Calculated properties

Compound & Space group & System & Functional & Remark & Total magnetic moment per atom [μB per atom] \\
\hline
MoNbSe$_{8}$Ti$_{2}$ & Cm & - & r2SCAN+rVV10 & - & 0.09 \\
Mn2HgGa & P4/mmm & on the lattice of Mn2ZnGa & DFT-PBEsol & - & 1.24 \\
Ba$_{5}$Mn$_{5}$O$_{13}$ & P4/m & lattice fixed to that of Sr$_{5}$Mn$_{5}$O$_{13}$ & DFT-HSE06 & - & 0.83 \\
AlCo$_{8}$Fe$_{4}$Si$_{3}$ & Pm-3m & +1.5% equibiaxial strain in (001) & DFT-r2SCAN & - & 1.44 \\
Co$_{5}$P$_{2}$Y$_{2}$ & P4/mmm & +3% (001) biaxial strain, out-of-plane dimension fixed & MGGAC & - & 0.51 \\
AgAu$_{4}$Pt$_{2}$Ru & R-3m & - & DFT-PBEsol & - & 0.22 \\
Al$_{3}$Cr$_{4}$Nb & P4/mmm & - & DFT-HSE06 & - & 1.25 \\
Fe$_{2}$Se$_{6}$Sr & P-31m & at 1.5 GPa & DFT (LDA) & doubtful: the cells may differ in a second way, such as a distortion that only some of them made, so their differences needn't come from the stated change & 0.14 \\
MnF3 & Pm-3m & spins ferromagnetic & OFR2 & - & 1.00 \\
BaCeCo$_{2}$O$_{6}$ & P4/mmm & at 4 GPa & DFT-PBEsol & doubtful & 0.21 \\
Mn3Cd11 & C2/m & - & DFT (LDA) & - & 0.74 \\
CoPt$_{7}$ & Fm-3m & ferromagnetic (111) planes stacked antiferromagnetically & TM & doubtful & 0.00 \\
CrF$_{5}$Mg & C2/c & ferromagnetic alignment & DFT-HSE06 & - & 0.43 \\
CuCoP2O7 & C2 & at 8 GPa & DFT-HSE06 & doubtful & 0.36 \\
Ag$_{3}$Co$_{4}$ & R-3m & +1.5% strain applied along the [11-20] axis & DFT-PBEsol & - & 0.96 \\
MnSe & P63/mmc & - & TM & not the ground state & 2.19 \\